{"compound": "reaction Ru(C2H5)Cp(CO)2* → Ru(C2H5)Cp(CO)* + CO* on Ru(0001) precovered with 10.1 O per nm²", "system": "slab cell with a surface area of 1.59 nm²", "method": "RPBE//rev-vdW-DF2", "remark": "the reactant is unbound in this method, so this means little", "energy barrier for the surface reaction from the adsorbed initial state [eV]": 0.15}
{"compound": "extra Ge atom in OSG (SiCOH) with a CH3:Si ratio of 1:3", "system": "total charge 0, sample mean over the set of cells", "method": "DFT (r2SCAN)", "remark": "the glass is a bond-switching model", "Bader charge of Ge at the highest-energy point of the migration path [e]": 0.29, "total magnetisation at the diffusion saddle point [Bohr magnetons]": 0.0, "NN distance of Ge (migration transition state, TS) [Å]": 1.71, "saddle-point strain energy of the amorphous network during migration [eV]": 1.13}
{"compound": "sapphire (Al2O3)", "system": "C_Al–Si_Al center, most stable geometry for each charge state", "method": "DFT (r2SCAN)", "remark": "not checked against measurements", "defect relaxation volume in charge state +1 at E_F = E_VBM [Å^3]": -4.0, "relaxation volume in charge state +1 with the Fermi level at the conduction band minimum [Å^3]": 3.9}
{"compound": "monoclinic Al3N4Y", "space_group": "Cm", "system": "Re_Al, chemically ordered alloy, 2a site, 4 N neighbors, mean bond length 1.96 Å", "method": "DD-RSH-CAM", "nearest-neighbour Re–N distance, charge state +4 [Å]": 1.78, "Re displacement from the ideal lattice site, charge state +4 [Å]": 0.11, "nearest-neighbour Re–N distance, charge state +3 [Å]": 1.80, "Re displacement from the ideal lattice site, charge state +3 [Å]": 0.08, "nearest-neighbour Re–N distance, charge state +2 [Å]": 1.83, "Re displacement from the ideal lattice site, charge state +2 [Å]": 0.09}
{"compound": "an extra Sb atom in phosphosilicate glass with one P to eight Si", "system": "charge -1, mean over cells' lowest sites", "method": "DFT (r2SCAN)", "remark": "the glass is a bond-switching model", "Bader charge of Sb [e]": 0.96, "total magnetization [Bohr magnetons]": 0.0}
{"compound": "diamond-cubic Ge", "space_group": "Fd-3m", "system": "vacancy of Ge next to a vacancy of Ge, net spin 2 μB at charge -2 and 1 μB at charge -3", "method": "hybrid DFT (HSE06)", "remark": "the spin is unsure; a lower electronic state was found; less sure for a partly filled level; such energies were too low in their lab check", "vertical emission energy for radiative capture of an electron by the defect in charge state -2 [eV]": 0.23, "vertical electron photoionization energy of the defect in charge state -3 [eV]": 0.34, "vertical emission energy for radiative hole capture at charge state -3 [eV]": 0.46, "vertical optical transition energy for hole ionization at q = -2 [eV]": 0.57}
{"compound": "monoclinic HfO2", "space_group": "P21/c", "system": "Sc on Hf's site next to Zr on Hf's site, charge 0, spin 1/2, about C1 symmetry, nucleus: O with 2 Hf at 2.14 to 2.23 Å and 1 Sc at 2.19 Å, with the most spin", "method": "hybrid DFT (HSE06)", "site-projected net spin of p character (PAW sphere) [electrons]": 0.658}
{"compound": "amorphous indium gallium zinc oxide with an atomic ratio of In:Ga:Zn = 3:1:1", "system": "O atom (bonded to 2 In and 2 Ga; to 2 In and 1 Ga without the defect; 3.44 Å from the defect) at an O vacancy with one H 3.9 Å away (charge -1; as H on metal; the missing O was bonded to 2 In and 1 Zn; the metals nearest to the vacant site are Ga at 1.1 Å, Zn at 1.8 Å, Zn at 2.0 Å, In at 3.3 Å and Zn at 3.4 Å)", "method": "DFT (r2SCAN)", "remark": "not checked against measurements; a learned potential made the glass; it may ionize in a larger cell; metals trap two of the electrons, and in HSE06 such forms are almost never as stable as charge +1; without the cell's charged background, about 0.2 eV higher per unit of positive charge; with the core hole its sign may differ", "initial-state O 1s core-level binding energy shift relative to the O average in the defect-free film [eV]": 0.63, "initial-state ΔBE(O 1s) vs. the same atom without the defect [eV]": 0.00}